sodium tetrachloroindate [R-3m] by PBE (remark: doubtful) -> mh* (harmonic average over directions) 1.889 m_0
thallium hexafluoroarsenate [R-3], in the KAsF6 lattice by r2SCAN+rVV10 -> mh* (harmonic average over directions) 3.716 m_0
ordered Sn0.5Ge0.5Se0.25Te0.75 [Cm], -0.8% strain applied along the [001] axis by AM05 (remark: doubtful) -> mh* (harmonic average over directions) 0.127 m_0
ordered AlTa0.5Nb0.5O4 [Pnc2], (100) biaxial strain, ε = +0.75% by r²SCAN -> mh* (harmonic average over directions) 1.489 m_0, E_strain 1.413 meV/atom, avg. in-plane stress (+ = tension) 3.277 GPa
Al4As7Ga3 [R3m], strained +1.5% in shear between [1-100] and [0001] by LDA -> mh* (harmonic average over directions) 0.124 m_0
CaSc2TiO6 [Imm2] by PBEsol (remark: doubtful) -> mh* (harmonic average over directions) 1.824 m_0
Cs2F4Hg [I4/mmm], at 2 GPa by r²SCAN -> mh* (harmonic average over directions) 0.835 m_0
AlNi2SbTi2 [R3m], (0001) biaxial strain, ε = -0.8% by PBEsol -> mh* (harmonic average over directions) 0.752 m_0, E_strain 1.943 meV/atom, avg. in-plane stress (+ = tension) -2.253 GPa
BaO6PbSrTi [Pmm2], (001) biaxial strain, ε = +2.4% by PBE+rVV10L (remark: doubtful) -> mh* (harmonic average over directions) 1.203 m_0
yttrium tantalate [P-4m2] by r²SCAN (remark: doubtful) -> mh* (harmonic average over directions) 1.377 m_0
ordered Hf0.5Zr0.5S0.75Se1.25 [P3m1], (0001) biaxial strain, ε = +3% by PBE+D3(BJ) -> mh* (harmonic average over directions) 0.533 m_0, E_strain 17.82 meV/atom, avg. in-plane stress (+ = tension) 3.947 GPa
scandium tantalate [I-4m2], +1.5% strain applied along the [100] axis by PBEsol -> mh* (harmonic average over directions) 1.761 m_0, E_strain 2.772 meV/atom, tension-positive uniaxial stress 4.662 GPa
ordered Mg0.75Zn0.25Se [R-3m] by r²SCAN -> mh* (harmonic average over directions) 0.581 m_0
KLiNb2O6 [R3m] by r²SCAN (remark: doubtful) -> mh* (harmonic average over directions) 2.110 m_0
Ba2SrTi3O9 [P4mm], -2.4% biaxial strain in the (001) plane, other dimensions held by PBE -> mh* (harmonic average over directions) 1.550 m_0, avg. in-plane stress (+ = tension) -10.53 GPa
lithium sulfide [Fm-3m], in the Li2Se lattice by PBE+D3(BJ) -> mh* (harmonic average over directions) 0.759 m_0, Voigt–Reuss–Hill shear modulus 28.40 GPa, VRH Young's modulus 61.45 GPa, c11 65.36 GPa, c12 4.05 GPa